Computed values

Crystal, Space group, Functional, net spin moment [μB per atom]
Mg3TeO6, #33, r2SCAN meta-GGA, 0.00